Calculated properties

When Mg₃Y₃Rh₂Zn(10-10) surface (P-62m) (6.4 Å thick film) is calculated with r2SCAN+D3(BJ) (remark: doubtful), the average DOS within approximately ±0.2 eV of the Fermi level is 0.707 states/eV per atom. When Cu₄MnSe₄(001) surface (I-42m) (11.1 Å thick film) is calculated with optPBE-vdW, the average DOS within approximately ±0.2 eV of the Fermi level is 0.444 states/eV per atom, the spin polarisation in the vicinity of the Fermi level is 89.14 % and the maximum site-projected spin moment is 3.342 Bohr magnetons. We ran r2SCAN+SOC on Pt₃Pd₇(100) surface (C2/m) (6.9 Å thick film) (remark: doubtful) and found that its average DOS within approximately ±0.2 eV of the Fermi level is 1.622 states/eV per atom. We ran vdW-DF3-opt2 on a (100) thin film of PdCuGa (ca. 8 Å thick) and found that its average DOS within approximately ±0.2 eV of the Fermi level is 0.503 states/eV per atom. We ran OFR2 on BaRh₂Sb (R-3m) and found that its average DOS within approximately ±0.2 eV of the Fermi level is 0.434 states/eV per atom and its mean Fermi velocity ⟨v_F⟩ is 4.038 10⁵ m/s. We ran GGA-PBEsol on Sr₆Sb₃O₂(101) surface (I4/mmm) (9.7 Å thick film) and found that its average DOS within approximately ±0.2 eV of the Fermi level is 0.746 states/eV per atom. We ran GGA-PBEsol on AgInSe₂(11-20) surface (R-3m) (5.9 Å thick film) and found that its average DOS within approximately ±0.2 eV of the Fermi level is 0.459 states/eV per atom. When the (100) surface of TaGeSb (P4/nmm) (11.1 Å film) is calculated with HSE06 hybrid DFT, the average DOS within approximately ±0.2 eV of the Fermi level is 0.395 states/eV per atom. We ran BEEF-vdW on a sheet of CuBi (Pmma) (1 layer) and found that its average DOS within approximately ±0.2 eV of the Fermi level is 0.280 states/eV per atom. When FeCo₃Ge(110) surface (Cmcm) (7.6 Å thick film) is calculated with HSE03, the average DOS within approximately ±0.2 eV of the Fermi level is 0.224 states/eV per atom, the spin polarisation in the vicinity of the Fermi level is 5.40 % and the maximum site-projected spin moment is 3.371 Bohr magnetons. When Sr₃Ga₄ (Immm) is calculated with HSE06 hybrid DFT, the average DOS within approximately ±0.2 eV of the Fermi level is 0.524 states/eV per atom. We ran HSE06 hybrid DFT on Mg2In3 (R-3m) and found that its average DOS within approximately ±0.2 eV of the Fermi level is 0.343 states/eV per atom.